Simulation summary

SevenNet-0 (machine-learned potential) gives InGa<sub>2</sub>B<sub>2</sub>N<sub>5</sub> [R3m, #160] (at 1.5 GPa) a softest optical mode frequency at q = 0 (negative if unstable) of 59.57 1/cm.